Simulation summary

crystal & space group & theory & result \\
\hline
trigonal Bi1 Cl6 Mg1 Na1 & P-31c & r2SCAN+rVV10 & magnitude of e²qQ/h at the Bi site 46.5 MHz; highest ν$_{NQR}$(Bi) 7.75 MHz; Mg-site V$_{zz}$ 0.00 ×10²¹ V/m²; Cl-site V$_{zz}$ -8.41 ×10²¹ V/m²; η of the EFG at Cl 0.81; magnitude of e²qQ/h at the Cl site 16.6 MHz \\
hexagonal Eu1 Na1 P2 Pt2 & P6$_{3}$/mmc & r2SCAN meta-GGA & magnitude of e²qQ/h at the Eu site 54.3 MHz; highest ν$_{NQR}$(Eu) 16.3 MHz \\
monoclinic H3 Mo2 Na1 Ni2 O10 & C2/m & r2SCAN+U & magnitude of e²qQ/h at the Ni site 9.40 MHz; highest ν$_{NQR}$(Ni) 5.03 MHz; Mo-site V$_{zz}$ -4.89 ×10²¹ V/m²; η of the EFG at Mo 0.41; magnitude of e²qQ/h at the Mo site 2.60 MHz; highest ν$_{NQR}$(Mo) 0.756 MHz \\
tetragonal Ga1 La1 Ni1 Rh1 Sb1 & P4/nmm & r2SCAN meta-GGA & magnitude of e²qQ/h at the Ga site 25.9 MHz; highest ν$_{NQR}$(Ga) 12.9 MHz; Sb-site V$_{zz}$ 4.67 ×10²¹ V/m²; η of the EFG at Sb 0.00; magnitude of e²qQ/h at the Sb site 61.3 MHz; highest ν$_{NQR}$(Sb) 18.4 MHz \\
trigonal Br6 Ca1 Na1 Pu1 & P-31c & r2SCAN+U & magnitude of e²qQ/h at the Ca site 0.360 MHz; highest ν$_{NQR}$(Ca) 0.077 MHz; Br-site V$_{zz}$ -10.5 ×10²¹ V/m²; η of the EFG at Br 0.48; magnitude of e²qQ/h at the Br site 78.2 MHz; highest ν$_{NQR}$(Br) 40.6 MHz \\
ScGa2 & Imma & r2SCAN meta-GGA & magnitude of e²qQ/h at the Ga site 18.9 MHz; highest ν$_{NQR}$(Ga) 9.45 MHz \\
monoclinic Hf2 Pd3 Zn2 & C2/m & r2SCAN meta-GGA & magnitude of e²qQ/h at the Zn site 11.7 MHz; highest ν$_{NQR}$(Zn) 3.41 MHz \\
tetragonal Al1 Hf2 Mo1 & P4/mmm & r2SCAN meta-GGA & magnitude of e²qQ/h at the Mo site 4.12 MHz; highest ν$_{NQR}$(Mo) 1.24 MHz; Al-site V$_{zz}$ -1.03 ×10²¹ V/m²; η of the EFG at Al 0.00; magnitude of e²qQ/h at the Al site 3.64 MHz; highest ν$_{NQR}$(Al) 1.09 MHz \\
orthorhombic Co1 Ni2 Zn1 & Pmmm & r2SCAN meta-GGA & magnitude of e²qQ/h at the Ni site 8.30 MHz; highest ν$_{NQR}$(Ni) 4.47 MHz; Zn-site V$_{zz}$ 2.42 ×10²¹ V/m²; η of the EFG at Zn 0.02; magnitude of e²qQ/h at the Zn site 7.14 MHz; highest ν$_{NQR}$(Zn) 2.14 MHz \\
Na4Mn3CrSe8 & R-3m & r2SCAN meta-GGA & magnitude of e²qQ/h at the Cr site 1.91 MHz; highest ν$_{NQR}$(Cr) 0.956 MHz \\
tetragonal Ge1 Hf1 Mo1 O6 & P4$_{2}$nm & r2SCAN+U & magnitude of e²qQ/h at the Ge site 8.29 MHz; highest ν$_{NQR}$(Ge) 1.38 MHz; Mo-site V$_{zz}$ -17.5 ×10²¹ V/m²; η of the EFG at Mo 0.69; magnitude of e²qQ/h at the Mo site 9.31 MHz; highest ν$_{NQR}$(Mo) 2.59 MHz \\
tetragonal Co1 Ru1 Se2 & P-4m2 & r2SCAN+rVV10 & magnitude of e²qQ/h at the Ru site 8.55 MHz; highest ν$_{NQR}$(Ru) 2.56 MHz; Se-site V$_{zz}$ -7.55 ×10²¹ V/m²; η of the EFG at Se 0.12 \\